Al_Ru at the Σ3 (112)[1-10] STGB in CsCl-type RuAl, a single antisite in a boundary cell of area 0.87 nm² by RPBE (remark: not checked against measurements) → impurity segregation energy at the most favourable site with respect to a substitutional lattice site in bulk RuAl (negative = exothermic) -0.64 eV